rev-vdW-DF2//r2SCAN+rVV10 predicts that the etch step (*O)3SiF + HF(g) + HF(g) → (*O)2SiF2 + *OH + HF(g) (HF breaking the Si-O back bond, with a second HF as the proton's relay) on α-cristobalite SiO2(101) with 4.9 NH2 per 100 Å² (1.63 nm² cell) (remark: not checked against measurements; the surface is metastable, as it has a lower form) has a total binding energy of the two coadsorbed reactants relative to the free molecules and surface (negative if bound) of -1.30 eV, a relative energy of the separated products (separated reactants = 0) of 0.32 eV, a ΔEr for the most favorable site identified (isolated reactants → isolated products) of -0.42 eV and a final-state energy relative to the separated reactants (products still adsorbed) of -0.25 eV.